Compound & Symmetry & Case & Functional & Remark & Conduction-band effective mass [m₀] \\
\hline
KLaTi2O6 (potassium lanthanum titanium oxide) & Pmm2, no. 25 & - & optB88-vdW & doubtful & 0.67 \\
Sn2TeS3 & C2 & - & r²SCAN & - & 0.35 \\
MgSn2Br6 & P-31m & - & PBEsol+D3(BJ) & - & 0.33 \\
CaMgCd2Cl8 & P2/m & 1 + 1 superlattice & PBE+D3 & - & 0.44 \\